amorphous In-Zn oxide (In:Zn = 5:1), In atom (with a share of the trapped electrons; neighbours O at 2.07, 2.15, 2.23 and 2.62 Å; H at 2.18 Å; nearest metal In at 2.97 Å; 1.72 Å from the defect) at an O vacancy holding one H (charge -1; as H on metal; the missing O was bonded to 4 In; nearest metals In at 1.7 Å, In at 2.4 Å, In at 2.4 Å, In at 2.8 Å and Zn at 3.4 Å) | DFT (r2SCAN) (remark: not checked against measurements; a learned potential made the glass; metals trap two of the electrons, and in HSE06 such forms are almost never as stable as charge +1; without the cell's charged background, about 0.2 eV higher per unit of positive charge; with the core hole its sign may differ) | In 1s binding energy shift without final-state effects, relative to the In average in the defect-free film: 0.38 eV | initial-state In 1s core-level binding energy shift relative to the same atom in the defect-free structure: 0.55 eV
zircon-type HfSiO$_4$, He hopping between interstitial positions, path: the lowest for long-range travel along one line, charge 0 | hybrid DFT (HSE06) (remark: not checked against measurements) | barrier height for migration: 0.05 eV | migration volume (positive if pressure raises the barrier): 0.3 Å^3 | ∂E$_m$/∂ε$_{biax}$ in the (001) plane, tensile strain positive: -10 meV/% | strain coefficient of the migration energy under uniaxial tension along [100]: -5 meV/%
the reaction O2* → 2 O* on Ru(10-15) precovered with 2.4 Me-amd per nm², 1.69 nm² cell, Me-amd: N,N'-dimethylacetamidinate | harmonic transition-state theory on RPBE//rev-vdW-DF2 (remark: any barrier to entering the layer is left out) | log10 γ (reaction probability per gas-phase collision with the surface, no blocking by the layer, 300 °C): 0.0
rutile GeO2 (P42/mnm) with Ce on 2.08% of the Ge sites (7.5×10²⁰ cm⁻³), periodic array of neutral dopants, at the undoped r2SCAN lattice, site symmetry mmm, no spin-orbit coupling | DFT (r2SCAN) (remark: not checked against measurements; another form is close in energy, and other methods may prefer it) | host-band free-carrier density normalised to the dopant density: 0.00